DFT results

Calculations on N at the O site near the SiO$_{2}$-on-GaN polar-face interfaces (GaN(000$\bar{1}$)/a-SiO$_{2}$, N face, interface 2, 2.6 Å into a-SiO$_{2}$, site coordinated by 2 Si) with HSE (remark: one site in one model; this method missed its lab check; includes rebonding) yield an ε$_{vert}$(0→-1) − E$_{VBM}$(GaN) of 3.84 eV, an energy gained by relaxing the defect in charge state -1 from the geometry of charge state 0 of 1.70 eV and a ΔQ between the relaxed geometries of charge states 0 and -1 of 10.0 amu^½ Å.
Calculations on near-interface N vacancy in Al$_{2}$SiO$_{5}$/GaN(0001) (1.5-Å depth in GaN relative to interface 1, (0001) (Ga-polar) GaN face adjoining Al$_{2}$SiO$_{5}$, bonded to 4 Ga atoms) with HSE (remark: one site in one model; a metastable level; the defect moves or rebonds away from this site; includes a wider rearrangement of the stack; not converged with the cell's size; this method missed its lab check; includes rebonding) yield an ε$_{vert}$(+2→+3) − E$_{VBM}$(GaN) of 1.07 eV, an energy gained by relaxing the defect in charge state +3 from the geometry of charge state +2 of 1.62 eV and a ΔQ between the relaxed geometries of charge states +3 and +2 of 6.9 amu^½ Å.